With r²SCAN, we obtain for a (100)-oriented ordered PbS0.75Se0.25 surface (Pmmn) (thickness t = 4.2 Å) an average nearest-neighbour interatomic distance of 2.720 Å, a vertical distance between the film's topmost and bottommost nuclei of 2.089 Å and a minimum nearest-neighbour distance of 2.701 Å.

Calculations on a (001) film of Au2SnBi (about 8 Å thick ({10-10} on the underlying hexagonal axes), with In for the outermost Bi) with PBEsol yield an average nearest-neighbour interatomic distance of 2.772 Å, a geometric thickness (center to center of the outermost atoms) of 5.542 Å and a shortest interatomic distance between a substituted site and the remainder of the film of 2.766 Å.